Q: What does r²SCAN give for diffusion of the pair of substitutional Ge and a vacancy on Si sites along the Σ5 (210)[001] symmetric tilt grain boundary in diamond-cubic Si (Q = 0) (remark: not checked against measurements)?
A: The segregation energy with respect to the identical defect in bulk silicon (negative = favourable) is -1.87 eV.